We ran HSE06 on an O vacancy with added H near the interface of SiO2 on the polar faces of 4H-SiC (0.9 Å into the amorphous SiO2 from interface 1, the Si face (0001) of 4H-SiC against SiO2) (remark: one site in one model; the passivant doesn't stay bonded at the defect) and found that its total spin magnetisation in charge state 0 is 1 μ_B, its d(H–Si), shortest bond of the H atom, q = 0 is 1.476 Å, its IAO partial charge on H (charge state 0) is -0.11 e and its maximum Hirshfeld spin moment on a single atom (C), charge state 0 is 0.65 μ_B. When a Si dangling bond (backed by three Si, a centre of the Pb family) near the interface of Si(111) surface covered with SiO2 (distance from interface 2 into the Si: 0.8 Å) is calculated with HSE06 (remark: one site in one model), the total spin magnetisation in charge state -1 is 0.00 μ_B, the shortest bond distance from the Si atom, to a neighboring Si, charge state -1 is 2.365 Å and the IAO partial charge on Si (charge state -1) is -0.27 e. We ran HSE06 on interstitial oxygen near the interface between amorphous SiO2 and the underlying amorphous InGaZnO4 (d = 3.0 Å from interface 2 into a-InGaZnO4, first shell: 1 In / 1 O (charge +1), 3 In (charge -2)) (remark: one site in one model) and found that its total spin magnetisation in charge state -1 is 1 μ_B, its d(O–In), shortest bond of the O atom, q = -1 is 2.155 Å, its IAO partial charge on O (charge state -1) is -0.53 e and its maximum Hirshfeld spin moment on a single atom (O), charge state -1 is 0.75 μ_B.